DFT results

According to r²SCAN+rVV10//rev-vdW-DF2, the surface reaction cyclo[C(CH2CH3)CH2CH2CH2CH2CH](ads) → cyclo[C(CH2CH3)CH2CH2CH2CHCH](ads) + H(ads) on Ru(10-11) (remark: not checked against measurements) has a reaction energy at infinite separation of the adsorbed species of -0.80 eV. According to r2SCAN meta-GGA, polar orthorhombic (Pca21) Hf0.5Zr0.5O2 with Sn on 18.8% of the cation sites (stress-free, one quasi-random Hf13Zr13Sn6O64 cell, single domain, axis 1 the long one and 3 along the polarization as counted from fluorite) (remark: not checked against measurements) has an elastic constant C44 of 87 GPa, an elastic constant C55 of 55 GPa and an elastic constant C66 of 110 GPa. According to ωB97M-V//ωB97X-D3(BJ), the gas-phase protolysis Pt(MeCp)(CH3)3 + CH3CH(CH3)OH → Pt(CH3CH(CH3)O)(MeCp)(CH3)2 + CH4 (remark: this method missed its lab check on activation energies) has a singlet TS enthalpy relative to isolated reactants (T = 298 K) of 179.0 kJ/mol. At the transition-state theory on r²SCAN+rVV10 level, the reaction MoOF4 → MoF4* + O* at a full inhibitor layer of butanethiol (bound by BuSH → C4H9* + S* + ½ H2; 2.7 per nm²), less one molecule per cell, on W(110) (clean surface) (lateral cell area 1.48 nm², under 10 Pa of gas) (remark: not checked against measurements; with estimated vibrations) shows a log10 of the frequency factor for reaction of the adsorbed molecule in s⁻¹ at 400 °C of 13.2 and a log10(k/s⁻¹) from the adsorbed state at 400 °C of 12.3. According to ωB97M-V/SMD//B3LYP-D4, TS2 (Ti–O bond cleavage, TiO2 model cluster Ti(OH)3-OTi(OH)3, aqueous HF + H3O⁺ etchant) (3 further explicit waters, etchant at 1 mol/L, its parts already together, a path on which the metal first binds the new group; at this point: H transfer) has a WBI(Ti–O_leaving) of 0.53, a charge of the central Ti in Knizia's intrinsic atomic orbital scheme of 1.45 e and an IAO partial charge of the leaving oxygen atom of -0.78 e. At the scalar-relativistic ωB97M-V level, an isolated pair of neutral Zr and Te atoms (lowest electronic state found, spin-unrestricted) (remark: unlike r2SCAN's) shows a difference between the numbers of majority- and minority-spin electrons at 1.2 Å of 0.00, a difference between the numbers of majority- and minority-spin electrons at 1.6 Å of 2, a difference between the numbers of majority- and minority-spin electrons at 1.8 Å of 0.00, a difference between the numbers of majority- and minority-spin electrons at 2 Å of 0.00, a difference between the numbers of majority- and minority-spin electrons at 2.2 Å of 0.00 and a difference between the numbers of majority- and minority-spin electrons at 2.4 Å of 0.00. According to r²SCAN-D4//ωB97X-D3(BJ), the gas-phase dissociative electron attachment e⁻ + Si(O)H2 → Si(O)H + H⁻ (remark: not checked against measurements) has a 0 K thermochemical threshold energy of 2.64 eV. According to optB88-vdW//rev-vdW-DF2, SiH2F adsorbed on Ni-terminated δ-Ni2Si(100) (axes b < a < c) (remark: the same calculation in rev-vdW-DF2 missed its lab check) has a formation energy w.r.t. HF(g) + SiH4(g) + H2(g) of -2.82 eV.